DFT results

r²SCAN gives Cu2Bi2HfO4S2 (space group Fmmm) a volume per atom of 14.4 A^3/atom.
PET-OMat-S (machine-learned potential) gives MgYPt4Al2 (space group R-3m) a frequency of the lowest Γ-point optical mode (negative values denote imaginary frequencies) of 63.24 cm-1.
HSE gives SmTlSe2 (samarium thallium selenide) (space group R-3m) a near-Fermi-level density of states (DOS, window half-width ≈ 0.4 eV) of 0.738 states/eV per atom, an electron spin polarization in an energy window around E_F of 64.66 % and a largest local spin magnetic moment μ_spin of 5.492 μB.
PBEsol+DMFT gives Co7Ge3Si (space group P3m1) a highest long-lived on-site d-electron moment in the paramagnetic (PM) phase of 0.513 μB and a highest instantaneous on-site magnetic moment of the d electrons of 1.497 μB.
r²SCAN gives a N-for-S substitution in Zr2AgS4 (zirconium silver sulfide) (space group Fd-3m) (site fraction 1/32) a substitutional energy of 0.44 eV.
PET-OMat-S (machine-learned potential) predicts that MnRh5Cu2 intermetallic (space group I4/mmm) has a volume per atom of 13.4 A^3/atom.
r²SCAN gives a N-for-B substitution in RuB (ruthenium monoboride) (space group P-6m2) (12.5% N substitution) a near-Fermi-level density of states (DOS, window half-width ≈ 0.4 eV) of 0.308 states/eV per atom.
r²SCAN predicts that an In-for-Pd substitution in Ba4PdAg3 intermetallic (space group Pmm2) (site fraction 1/4) has a substitutional energy of 0.24 eV.